Formula	System	Theory	Remark	Result
the Σ39 (111) twist grain boundary in fcc Al	-	RPBE	not checked against measurements	work of separation 1.26 J/m²
Σ39 (752)[-111] symmetric tilt grain boundary in CsCl-type RhAl	-	RPBE	not checked against measurements	work of separation 2.33 J/m²
Σ59 (7-13)[11-2] symmetric tilt grain boundary in diamond-cubic Si	-	hybrid DFT (HSE06)	not checked against measurements	work of separation 2.59 J/m²
(32-53) twin boundary in hcp Zr	-	DFT-PBEsol	not checked against measurements; a lower structure may exist; may depend on the cell's size	work of separation 3.23 J/m²
Rh/Cl/Rh sandwich with fcc (111) leads and an Cl coverage of 7.1 atoms/nm²	bottom layer first, close-packed rows kept parallel, leads in twinned orientation	DFT (r2SCAN)	this method missed its lab check; an idealized interface	work of separation (at the weakest cut) 1.53 J/m²
the Σ9 (111)/(-1-15)[1-10] asymmetric tilt grain boundary in L12 Al3Sc	-	RPBE	not checked against measurements	work of separation 1.69 J/m²
the fcc Ir(111) / 12.1 H atoms per nm² / fcc Ir(111) junction	listed from the bottom up, close-packed rows parallel, the two leads aligned	RPBE	the same calculation in r2SCAN missed its lab check; an idealized interface	work of separation (at the weakest cut) 2.83 J/m²
(31-43) twin boundary in hcp Ru	-	DFT (r2SCAN)	not checked against measurements	work of separation 4.78 J/m²